First-principles data

* amorphous InGaZnO4 (cooled at 270 K/ps), O atom (bonded to 2 In and 1 Ga at 1.83 to 2.12 Å), defect-free, quenched sample 2: r²SCAN with semicore states (remark: such values missed their lab check; a learned potential made the glass) ¹⁷O quadrupole coupling C_Q (eQV_zz/h) 4.68 MHz